[r2SCAN meta-GGA] Mo3Ta4 in P6/mmm: DOS within ~0.4 eV of E_F = 0.784 states/eV per atom
[HSE06 hybrid DFT] BiLa5Rh2 in Fmmm, Sb_Bi defect, 1/4 substitution (remark: doubtful: it includes the strain energy of another functional's geometry): substitutional energy = -0.4 eV